Calculated properties

formula  case  method  remark  result
monoclinic hafnium oxide  vacancy–Lu complex (V_O–Lu_Hf), charge +1, on the O site with 3 Hf at 2.04 to 2.14 Å, atom: Hf with 6 O at 2.02 to 2.15 Å, 2.3 Å from the defect  HSE06 ΔSCF on r²SCAN geometries  such values missed their lab check, which had only other elements; the frozen core may make Hf's shifts 10 to 20% too large  core-level Hf 4f binding-energy shift (relative to the perfect crystal) 0.45 eV
amorphous SiO2 with a monoclinic HfO2(001) overlayer  Hf atom (bonded to 5 O at 2.07 to 2.31 Å and 1 Hf at 3.16 Å; 1.8 Å from the defect's centre; 1.6 Å into the monoclinic HfO2 from the interface) at an O vacancy (charge -1; spin moment 1 μB; 0.8 Å into the monoclinic HfO2 from the interface) in a stack  HSE06 ΔSCF  atoms' shifts narrowly missed their lab check; one small model of the interface; the mean of any spin-split line; the frozen core made Hf's shifts 21% too large in test molecules  core-level Hf 4f binding-energy shift (relative to the mean line inside the monoclinic HfO2 without the defect) -1.92 eV
all-amorphous HfO2-on-In2O3 stack  Hf atom (bonded to 5 O at 1.95 to 2.50 Å and 1 N at 2.22 Å; bonded to the added N; 1.0 Å into the amorphous HfO2 from the interface) at an O vacancy with added NH (charge +5; spin moment 1 μB; 1.3 Å into the amorphous In2O3 from the interface) in a stack  HSE06 ΔSCF  atoms' shifts narrowly missed their lab check; one small model of the interface; the mean of any spin-split line; includes a wider rearrangement of the stack; atoms move off their sites; the passivant doesn't stay bonded at the defect; the frozen core made Hf's shifts 21% too large in test molecules  core-level Hf 4f binding-energy shift (relative to the mean line inside the amorphous HfO2 without the defect) 1.07 eV
HfO2/SiO2 on Si(110)  Hf atom (bonded to 6 O at 2.03 to 2.27 Å; 2.2 Å from the defect's centre; 3.2 Å into the amorphous HfO2 from the SiO2/HfO2 interface nearest the channel's upper face) at an O vacancy (charge +2; 2.9 Å into the amorphous HfO2 from the SiO2/HfO2 interface nearest the channel's upper face) in a stack  HSE06 ΔSCF  atoms' shifts narrowly missed their lab check; one small model of the interface; atoms move off their sites; the defect has rebonded away from its first site; a final state kept from drawing electrons into an empty level; the frozen core made Hf's shifts 21% too large in test molecules  core-level Hf 4f binding-energy shift (relative to the mean line inside the amorphous HfO2 without the defect) 0.68 eV
1L WSe2 covered by amorphous HfO2  Hf atom (bonded to 7 O at 2.02 to 2.29 Å; 2.1 Å from the defect's centre; 2.3 Å into the amorphous HfO2 from the interface) at an O dangling bond (backed by one Hf) (charge +1; 0.3 Å into the amorphous HfO2 from the interface) in a stack  HSE06 ΔSCF on HSE06+D3(BJ) geometries  atoms' shifts narrowly missed their lab check; one small model of the interface; includes a wider rearrangement of the stack; atoms move off their sites; the frozen core made Hf's shifts 21% too large in test molecules  core-level Hf 4f binding-energy shift (relative to the mean line inside the amorphous HfO2 without the defect) 0.61 eV